Calculated properties

When an unsupported (010) nanosheet comprising 6 cationic layers of m-HfO2 (P21/c) (26 Å² surface cell, each side modified by 1 × (−3 O, +2 N)) is calculated with r2SCAN+rVV10 (remark: not checked against measurements), the average bond length d_avg of surface N coordinated to 4 metal atoms is 2.22 Å, the avg. Bader charge of surface N (CN = 4) is -1.75 e, the average bond length d_avg of surface O coordinated to 2 metal atoms is 1.96 Å and the avg. Bader charge of surface O (CN = 2) is -1.24 e.

We ran r2SCAN+rVV10 on a freestanding (011)-oriented Hf0.5Zr0.5O2 thin film 8 cation layers thick, cut from the ferroelectric orthorhombic Pca2_1 phase (polar axis c, Hf and Zr in alternate planes, with 1 × (O replaced by N on the positive face and O replaced by F on the negative face) per 37 Å² cell) (remark: not checked against measurements) and found that its mean bond length of N bound to 4 cations (inside the film) is 2.13 Å and its mean Bader charge of N bound to 4 cations (inside the film) is -1.62 e.